Within r²SCAN, chalcopyrite magnesium germanium diphosphide is found to have a phonon-induced slope of Eg(T) at 300 K without thermal expansion of -0.38 meV/K, an electron-phonon zero-point renormalization of the band gap (fixed lattice) of -75 meV and a vibrational correction to the static bandgap at 300 K without lattice expansion of -150 meV.

Within r²SCAN, ZnAlPS (R3m) is found to have a bandgap temperature coefficient dE_g/dT at 300 K of -0.45 meV/K, an energy gap shift due to zero-point motion of -113 meV, a band gap renormalization at 300 K of -200 meV, a ΔEg (0 K → 300 K) of -87 meV and a mean ε∞ of 6.30.

Within r²SCAN, wurtzite-stannite Cu2HgGeS4 is found to have a bandgap temperature coefficient dE_g/dT at 300 K of -0.16 meV/K, an energy gap shift due to zero-point motion of -66 meV, a band gap renormalization at 300 K of -88 meV, a ΔEg (0 K → 300 K) of -22 meV and a mean ε∞ of 9.70.

ScGa7N8 (Cm) was studied in r²SCAN, where its bandgap temperature coefficient dE_g/dT at 300 K equals -0.44 meV/K, its energy gap shift due to zero-point motion equals -264 meV, its band gap renormalization at 300 K equals -334 meV, its ΔEg (0 K → 300 K) equals -70 meV and its mean ε∞ equals 5.60.

Within r²SCAN, zinc monoselenide is found to have a dE_g/dT due to thermal expansion at 300 K of -0.09 meV/K, a lattice expansion contribution to the zero-point renormalization of the band gap of -18 meV and a lattice-expansion term of the band-gap renormalisation at 300 K of -33 meV.

Within r²SCAN, Hf2ON2 (I4/mmm) is found to have a dE_g/dT due to thermal expansion at 300 K of -0.10 meV/K, a lattice expansion contribution to the zero-point renormalization of the band gap of -15 meV and a lattice-expansion term of the band-gap renormalisation at 300 K of -35 meV.

aluminium nitride (F-43m) was studied in r²SCAN, where its bandgap temperature coefficient dE_g/dT at 300 K equals -0.35 meV/K, its energy gap shift due to zero-point motion equals -360 meV, its band gap renormalization at 300 K equals -413 meV, its ΔEg (0 K → 300 K) equals -53 meV and its mean ε∞ equals 4.30. In experiments on AlN (F-43m), the electronic permittivity is 4.2 (zinc blende).

Within r²SCAN, wurtz-kesterite CZSiS is found to have a phonon-induced slope of Eg(T) at 300 K without thermal expansion of -0.32 meV/K, an electron-phonon zero-point renormalization of the band gap (fixed lattice) of -101 meV and a vibrational correction to the static bandgap at 300 K without lattice expansion of -156 meV.

Cu2ZnSnS4 (Pmn21) was studied in r²SCAN, where its phonon-induced slope of Eg(T) at 300 K without thermal expansion equals -0.12 meV/K, its electron-phonon zero-point renormalization of the band gap (fixed lattice) equals -47 meV and its vibrational correction to the static bandgap at 300 K without lattice expansion equals -64 meV.

ScAlO3 perovskite (Pnma) was studied in r²SCAN, where its dE_g/dT due to thermal expansion at 300 K equals -0.06 meV/K, its lattice expansion contribution to the zero-point renormalization of the band gap equals -26 meV and its lattice-expansion term of the band-gap renormalisation at 300 K equals -34 meV.

monoclinic ZrO2 (P21/c) was studied in r²SCAN, where its phonon-induced slope of Eg(T) at 300 K without thermal expansion equals -0.44 meV/K, its electron-phonon zero-point renormalization of the band gap (fixed lattice) equals -488 meV and its vibrational correction to the static bandgap at 300 K without lattice expansion equals -550 meV.

ilmenite-type ZnTiO3 (R-3) was studied in r²SCAN, where its bandgap temperature coefficient dE_g/dT at 300 K equals -0.61 meV/K, its energy gap shift due to zero-point motion equals -588 meV, its band gap renormalization at 300 K equals -674 meV, its ΔEg (0 K → 300 K) equals -86 meV and its mean ε∞ equals 5.30.